Simulation summary

1. gaseous GaCl(OEt), name: chloro(ethoxo)gallium: ωB97X-D3(BJ) interatomic distance d(Ga-Cl) 2.159 Å, interatomic distance d(Ga-O) 1.791 Å, angle subtended at Ga by Cl and O 115 °
2. gaseous GaCl2(dmae), name: dichloro(2-dimethylaminoethoxo)gallium: ωB97X-D3(BJ) distance from the gallium centre to a ligand chlorine atom 2.159 Å, interatomic distance d(Ga-O) 1.818 Å, interatomic distance d(Ga-N) 2.065 Å, chlorine–gallium–chlorine angle 114 °, smallest Cl–Ga–N bond angle 106 °, widest Cl–Ga–N angle 108 °
3. gaseous GaCl3(PMe3): PBE0-D3(BJ) d(Ga-Cl), centre to ligand 2.165 Å, d(Ga-P), centre to ligand 2.375 Å, IAO atomic charge at the Ga center 0.60 e, Bader charge of the central Ga atom 1.53 e
4. gaseous GaCl(NH3), name: amminechlorogallium: ωB97X-D3(BJ) interatomic distance d(Ga-Cl) 2.273 Å, interatomic distance d(Ga-N) 2.503 Å, angle subtended at Ga by Cl and N 81 °
5. gaseous GaCl3(OMe2): PBE0-D3(BJ) d(Ga-Cl), centre to ligand 2.136 Å, d(Ga-O), centre to ligand 2.038 Å, IAO atomic charge at the Ga center 0.80 e, Bader charge of the central Ga atom 1.70 e
6. gaseous GaCl2(SMe): PBE0-D3(BJ) d(Ga-Cl), centre to ligand 2.115 Å, d(Ga-S), centre to ligand 2.157 Å, IAO atomic charge at the Ga center 0.71 e, Bader charge of the central Ga atom 1.48 e